Calculated properties

Compound  Symmetry  Functional  Result
CaZr5O11  Cmcm  HSE06  theoretical least direct gap 5.69 eV; theoretical band gap with spin-orbit coupling 5.46 eV
La3BiO6  P21/c  HSE06  theoretical least direct gap 3.74 eV